Computed values

crystal; system; method; Δz(SiH3, t = 195.81 fs) [angstrom]; Δz(SiH3, t = 241.3 fs) [angstrom]; Δz(SiH3, t = 280.9 fs) [angstrom]
Si(100)(2×1) with H–Si–Si–H dimers after taking up 5.1 × 10¹⁴ HCl/cm²; recoil ejection of SiH3 from the surface, T = 0 K, supercell area 1.18 nm², one trajectory following a 4.047 eV outward normal recoil of the whole SiH3 species, with its Si atom 2.39 Å deeper than the topmost atom and 1 Si–Si bond to the surface; r²SCAN molecular dynamics; 3.50; 4.02; 4.51